First-principles data

With r²SCAN+rVV10, we obtain for MoCl5 adsorbed on a full inhibitor layer of acetic acid (bound by AcOH + OH* → C2H3O2* + H2O; 4.5 per nm²) on hydroxylated m-ZrO2(-111) with 4.5 bridging OH/nm² (surface cell area 1.33 nm²) a shortest distance from the molecule's Cl to the surface's Zr of 3.57 Å, a vertical distance of the precursor's Mo above the undisturbed layer's highest heavy atom of 1.4 Å and a Q_Bader(adsorbate) of -0.05 e.